Calculated properties

- orthorhombic ScOBr (Pmmn, orthorhombic): r²SCAN+rVV10 minimum Sc–O interatomic distance 2.07 Å, minimum Sc–Br interatomic distance 2.65 Å
- AuPS4 (P-1): r²SCAN+rVV10 specific heat at constant volume at 298 K 0.357 kJ/(kg K)